Formula & Case & Method & Remark & Stable charge across the gap of β-Ga2O3 [e] \\
\hline
Sn on Ga's site with added H near the interface of amorphous Al2O3 on β-Ga2O3(-201) & site 7.0 Å deep in the β-Ga₂O₃ layer from interface 1 & HSE06 & one site in one model; shallow levels aren't counted; its depth differs with its charge & 2 \\